Calculated properties

Q: What does r²SCAN give for As4Ca2Ir3 (space group Fmmm)?
A: The resistivity times mean free path along worst axis is 31.5 ×10⁻¹⁶ Ω m².